Simulation summary

Q: What does r²SCAN+rVV10 give for a neutral Y atom on Ga's site in H-covered GaN(0001) (H on three top atoms in four, 1.05 nm² cell) (remark: includes a rearrangement of the surface)?
A: The mean length of the Y atom's bonds to the host (in the top atomic layer (a covered site)) is 2.27 Å, the mean host–Y bond length for substitutional Y at a threefold site in the top atomic layer is 2.21 Å, the ⟨d(Y–host)⟩ for Y in atomic layer 3 is 2.20 Å and the mean host–Y bond length, layer 5 is 2.20 Å.